First-principles data

| compound | space group | theory | bulk modulus [GPa] |
|---|---|---|---|
| Al₃CoO₆ | R32, no. 155 | r2SCAN meta-GGA | 259 |
| AgHg₂InTe₄ | P4̄2m, no. 111 | r²SCAN+rVV10 | 44 |